Simulation summary

Task: estimate the GGA-PBEsol result for FeIr3Rh (Cm, #8) (remark: not the ground state).
Answer: mixing energy relative to FeIr4 and FeRh4 in the I4/m structure -11.66 meV/atom, Hill-averaged Poisson ratio 0.252, polycrystalline longitudinal sound velocity 5.499 km s⁻¹, shear sound speed (polycrystalline) 3.167 km s⁻¹ and elastic-constant Debye temperature T_D 440.7 K